DFT-PBEsol run on tetragonal RuCu2Al3 (P4/mmm), neutral ruthenium-site vacancy, supercell size: 24 atoms (remark: doubtful) finished: density of states within about 0.4 eV of the Fermi level = 0.291 states/eV per atom
DFT-PBEsol run on A15 V3Au, tantalum substitutional on gold, site fraction 1/8 finished: density of states within about 0.4 eV of the Fermi level = 1.291 states/eV per atom
DFT-PBEsol run on tetragonal FeMnAl2 (P4/mmm), zinc substitutional on iron, site fraction 1/8 finished: density of states within about 0.4 eV of the Fermi level = 0.820 states/eV per atom, spin polarisation near the Fermi level = -26.64 %, net spin moment of the cell = 16.88 μB, largest spin moment on one atom = 2.409 μB
rev-vdW-DF2 run on rhombohedral Ca2Rh3As (R-3m), neutral hydrogen interstitial, supercell size: 24 atoms finished: density of states within about 0.4 eV of the Fermi level = 0.521 states/eV per atom
DFT-PBEsol run on tetragonal Ca3Ag2Ga (P4/mmm), lanthanum substitutional on calcium (next to 8 Ag), 8.33% La doping (remark: doubtful) finished: density of states within about 0.4 eV of the Fermi level = 0.666 states/eV per atom
r2SCAN+SOC run on hexagonal SrMgCu2 (P6_3/mmc), neutral strontium-site vacancy, supercell size: 32 atoms finished: density of states within about 0.4 eV of the Fermi level = 0.444 states/eV per atom
r2SCAN+SOC run on NbPt12Al3 (P4/mmm) finished: density of states within about 0.4 eV of the Fermi level = 0.439 states/eV per atom
DFT-PBEsol run on L12 Pt3Ag, scandium substitutional on silver, site fraction 1/8 finished: density of states within about 0.4 eV of the Fermi level = 0.842 states/eV per atom
TM run on trigonal W2TiSi2C5 (P3m1), gallium substitutional on silicon (site 2 of 2), site fraction 1/8 finished: density of states within about 0.4 eV of the Fermi level = 0.377 states/eV per atom
HSEsol run on tetragonal La2Rh3AuGa4 (P-4m2) finished: density of states within about 0.4 eV of the Fermi level = 0.609 states/eV per atom
DFT-PBEsol run on tetragonal Sr2AuCu3As4 (P-4m2), aluminum substitutional on arsenic (site 1 of 3), site fraction 1/16 finished: density of states within about 0.4 eV of the Fermi level = 0.322 states/eV per atom
hybrid DFT (HSE06) run on Ti6CoSb2 (P-62m), neutral Sb vacancy, 27-atom cell finished: density of states within about 0.4 eV of the Fermi level = 0.744 states/eV per atom
DFT (r2SCAN) run on trigonal Ni2Au3CuSn6 (P-31m) finished: density of states within about 0.4 eV of the Fermi level = 0.379 states/eV per atom
r2SCAN+SOC run on hexagonal Ti3TaC2 (P6_3/mmc) finished: density of states within about 0.4 eV of the Fermi level = 0.581 states/eV per atom
DFT (r2SCAN) run on trigonal Ta4Nb2C3 (P3m1), phosphorus substitutional on carbon (site 1 of 3), site fraction 1/12 finished: density of states within about 0.4 eV of the Fermi level = 0.333 states/eV per atom
DFT-PBEsol run on rhombohedral V2Te3 (R-3c), neutral antisite tellurium on the vanadium sublattice, supercell size: 30 atoms finished: density of states within about 0.4 eV of the Fermi level = 0.750 states/eV per atom, spin polarisation near the Fermi level = 4.46 %, net spin moment of the cell = 1.469 μB, largest spin moment on one atom = 1.722 μB
TM run on monoclinic Y2AuZn5 (P2_1/m) finished: density of states within about 0.4 eV of the Fermi level = 0.541 states/eV per atom
MS-B86bl run on Ba8Sb5Te (I-4), neutral N interstitial, 28-atom cell finished: density of states within about 0.4 eV of the Fermi level = 0.643 states/eV per atom
r2SCAN-L run on Ru3AuAl4 (Pmmm) finished: density of states within about 0.4 eV of the Fermi level = 0.261 states/eV per atom
WC run on MgAlB4 (P6/mmm), Sn substituting for Mg, 1 in 4 finished: density of states within about 0.4 eV of the Fermi level = 0.110 states/eV per atom
HSEsol run on tetragonal HfNi2Si2 (I4/mmm), antimony substitutional on hafnium, site fraction 1/5 finished: density of states within about 0.4 eV of the Fermi level = 0.307 states/eV per atom
MVS run on trigonal BaSbAs (P3m1), aluminum substitutional on arsenic, site fraction 1/9 (remark: doubtful: the cells may differ in a second way, such as a distortion that only some of them made, so their differences needn't come from the stated change) finished: density of states within about 0.4 eV of the Fermi level = 0.400 states/eV per atom
DFT-PBEsol run on rhombohedral HfZr3O (R-3m), chlorine substitutional on oxygen, site fraction 1/7 finished: density of states within about 0.4 eV of the Fermi level = 0.819 states/eV per atom
r2SCAN-L run on D019 MoCo3 (P63/mmc), Ga substituting for Co, 1 in 18 finished: density of states within about 0.4 eV of the Fermi level = 0.875 states/eV per atom, spin polarisation near the Fermi level = 6.20 %, net spin moment of the cell = 5.12 μB, largest spin moment on one atom = 0.664 μB
DFT (LDA) run on orthorhombic CrGe2 (Pnma) finished: density of states within about 0.4 eV of the Fermi level = 0.327 states/eV per atom
hybrid DFT (HSE06) run on tetragonal Ca2Ag5Zn2 (P4/mmm) finished: density of states within about 0.4 eV of the Fermi level = 0.327 states/eV per atom
r2SCAN+SOC run on rhombohedral Mg4Pd3 (R-3) (remark: doubtful) finished: density of states within about 0.4 eV of the Fermi level = 0.370 states/eV per atom
hybrid DFT (HSE06) run on Sc2Rh5ZnB2 (P4/mbm), Ga substituting for B, 1 in 8 finished: density of states within about 0.4 eV of the Fermi level = 0.287 states/eV per atom
MS0 run on orthorhombic ordered SrPt2Ga0.5Al1.5 (C222) finished: density of states within about 0.4 eV of the Fermi level = 0.464 states/eV per atom
r2SCAN-L run on tetragonal ZrTiGe (I4/mmm), hafnium substitutional on titanium, site fraction 1/10 finished: density of states within about 0.4 eV of the Fermi level = 0.965 states/eV per atom
DFT (r2SCAN) run on rhombohedral Co2AgAl2 (R3m), gallium substitutional on aluminum (next to 3 Ag, 6 Al and 3 Co), site fraction 1/14 (remark: doubtful: the cells may be in different spin or electronic states, so their differences needn't come from the stated change) finished: density of states within about 0.4 eV of the Fermi level = 0.537 states/eV per atom, spin polarisation near the Fermi level = -38.40 %, net spin moment of the cell = 20.51 μB
SCAN run on monoclinic Nb2V2N5 (Cm) finished: density of states within about 0.4 eV of the Fermi level = 0.403 states/eV per atom